First-principles data

DFT (LDA) gives a sheet of ScTl5S4 (C2/m) (2 layers) an E_vac − E_CBM of 4.13 eV. DFT-PBEsol gives the (010) surface of MgCdS2 (Cm) (10.2 Å film) an E_vac − E_CBM of 3.89 eV. DFT (LDA) gives a (100)-oriented surface of Pb2CdS3 (Imm2) (slab thickness = 10.6 Å) an E_vac − E_CBM of 4.42 eV. hybrid DFT (HSE06) gives the (100) surface of Pb2SnSe3 (Cmmm) (9.1 Å film) an E_vac − E_CBM of 3.53 eV. DFT (LDA) gives the (100) surface of Ba2MgB2S6 (C2/m) (14.9 Å film) an E_vac − E_CBM of 2.94 eV. hybrid DFT (HSE06) gives the (100) surface of orthorhombic LuFeO3 (Pnma) (5.5 Å film) an E_vac − E_CBM of 3.36 eV. vdW-DF3-opt2 predicts that the (110) surface of GaNbO4 (I41md) (9.3 Å film) has an E_vac − E_CBM of 5.53 eV. DFT-PBEsol gives a (100)-oriented surface of Al3P2Sb (Imm2) (slab thickness = 12.1 Å) an E_vac − E_CBM of 4.48 eV.